Computed values

At the PBE level, the (10-12) surface of CaAuSb in P63/mmc shows a WF of 3.67 eV.
At the LDA level, Ti2Mo5S13 in R3, no. 146 shows a ΔHf of -1.12 eV/atom.
According to HSE06, PbCdI3 in P-31m has a calculated minimum direct energy gap of 1.38 eV.
At the r²SCAN level, RbPd2P2 in Cmmm, no. 65 shows a net spin moment of 0.00 μB per atom.